formula	symmetry	theory	spin-splitting energy ΔE (VB) [meV]	α (VB spin splitting) [eV Å]	conduction-electron spin splitting [meV]	coefficient α of the linear-in-k spin splitting in the conduction band [eV Å]
monoclinic Ca1 Ce1 K2 O4	P2/m, No. 10	r²SCAN + SOC	0.00	0.00	0.00	0.00
monoclinic Al1 In1 Se2	C2/c, No. 15	r²SCAN + SOC	0.00	0.00	0.00	0.00